When CoCp(CO)2 adsorbed on Si-terminated CoSi2(111) precovered with 6.1 I per nm² (supercell area of 1.49 nm²) is calculated with rev-vdW-DF2 (remark: the search may have missed a lower arrangement of the layer; a rough estimate, and no saddle; the path's top lies elsewhere), the energy to press the molecule through the layer, relative to the gas is 0.67 eV.
We ran optB88-vdW//rev-vdW-DF2 on TiI4 on the CH3-modified Al3Ti(110) slab (aluminum termination, initial CH3 surface density 7.1 per nm²) (supercell area of 1.4 nm²) (remark: the layer has a lower arrangement that the search missed; the search may have missed a lower arrangement of the layer; the layer is metastable; a rough estimate, and no saddle; the path's top lies elsewhere) and found that its energy to press the molecule through the layer, relative to the gas is 1.30 eV.